crystal, symmetry, case, theory, remark, result, experiment
HfMgIn2Se4, "P-3m1, no. 164", -, DFT (PBEsol), -, density 5.876 g/cm³; mean distance to the nearest neighbour 2.653 Å; lattice constant a 3.647 Å; lattice constant c 18.36 Å; mean distance from the In site to its 2 nearest neighbours 2.998 Å, -
NiAgF4, "Cmmm, no. 65", -, DFT (PBE), doubtful, density 4.953 g/cm³; lattice constant b 7.278 Å; mean distance from the Ag site to its 6 nearest neighbours 2.351 Å, -
TaNbC2, R-3m, -, DFT (PBE), -, density of states within about 0.2 eV of the Fermi level 0.334 states/eV per atom; mean Fermi velocity 7.522 10⁵ m/s, -
YSc3InN5, Imm2, -, DFT (PBE), -, formation energy -1.45 eV/atom, -
Cu3Ag3NAs, "Pmmm, no. 47", -, DFT (PBE), doubtful: the gap is so narrow that the bands may be crossed or inverted, calculated smallest direct gap 0.611 eV, -
β-quartz silicon dioxide, -, +1.5% biaxial strain in the (0001) plane, PBE0@PBE, -, calculated band gap 8.17 eV, "unstrained SiO2 (amorphous, fused silica): band gap = 9.0 eV (298 K)"
TaNbN2, Imm2, Imm2 order with 58% unlike pairs, DFT (PBE), -, volume 10.9 Å³/atom, -
LaAgO2, R-3m, at 10 GPa, AM05, -, calculated band gap 2.99 eV, -
Sr4HgCdGe2, R-3m, -, DFT (PBE), -, volume 31.3 Å³/atom, -
ZrSiC2, P63mc, +2% biaxial strain in the (0001) plane, PET-OMat-S+D3(BJ) (machine-learned potential), -, "energy relative to the unstrained cell 9.772 meV/atom; mean in-plane stress, positive in tension 5.730 GPa", -
Cd4Sn2SiGeO12, R-3, -, MACE-MPA-0 (machine-learned potential), -, shear modulus (Hill average) 79.15 GPa; Young's modulus (Hill average) 205.9 GPa; Poisson's ratio (Hill average) 0.301; longitudinal speed of sound in a polycrystal 6.228 km/s; transverse speed of sound in a polycrystal 3.322 km/s; elastic Debye temperature 491.8 K, -
HoAgTe2, I41/amd, -, DFT (PBEsol), -, density 7.903 g/cm³; mean distance to the nearest neighbour 3.008 Å; lattice constant a 6.016 Å; lattice constant c 12.26 Å; mean distance from the Te site to its 6 nearest neighbours 3.027 Å, "HoAgTe2 (tetragonal, AgGdTe2 type): density = 7.6 g/cm³ (X-ray)"
Al2RuBiO6, "R3, no. 146", at 5 GPa, DFT (PBE), -, net magnetic moment 0.10 μB/atom, -
GaIn3P4, "P-43m, no. 215", -, PET-OMAD-S (machine-learned potential), -, bulk modulus 67 GPa, -
Mn2Ta2O7, Fd-3m, spins ferromagnetic, DFT (PBEsol), -, largest spin moment on one atom 4.676 μB, -
Ni3PtSi4, "Cmc2_1, no. 36", +1.6% uniaxial strain along [010], PET-OMAD-S (machine-learned potential), -, volume 12.7 Å³/atom, -
PbSnAs2, R3m, +1.6% biaxial strain in the (0001) plane, PBE+D3(BJ), -, "energy relative to the unstrained cell 3.468 meV/atom; mean in-plane stress, positive in tension 1.072 GPa", -
ScInN2, P4/mmm, +3.38% shear strain between [100] and [001], GW (G₀W₀@PBE), -, calculated smallest direct gap 1.361 eV, -
ScBSe3, "I-4m2, no. 119", +1.5% biaxial strain in the (001) plane, DFT (PBE), -, strain normal to the (001) plane -0.531 %, -
LiBiHf2O6, I-42m, -, DFT (PBE), doubtful: it includes the strain energy of another functional's geometry, formation energy -2.61 eV/atom, -
LuTaO4, P-4m2, at 5 GPa, PET-OMAD-S+D3(BJ) (machine-learned potential), without LO-TO splitting, highest zone-center phonon frequency 676 cm-1, -
TiMoS4, P2/m, -, PET-MAD-S 1.6 (machine-learned potential), doubtful: it includes the strain energy of another functional's geometry, formation energy -1.08 eV/atom, -
α-manganese arsenide, -, -, DFT (PBE), -, density of states within about 0.2 eV of the Fermi level 0.676 states/eV per atom; mean Fermi velocity 3.472 10⁵ m/s; spin polarisation near the Fermi level -20.25 %; largest spin moment on one atom 2.898 μB, "ordered moment = 3.5 μB (NiAs type, powder, for Mn, 130 K, magnetic form factor extrapolated to zero scattering vector, neutron diffraction)"
Ge3Si, "C2/m, no. 12", +2% uniaxial strain along [001], MACE-MPA-0 (machine-learned potential), -, lowest optical phonon at the zone centre (negative if imaginary) 74.54 cm⁻¹, -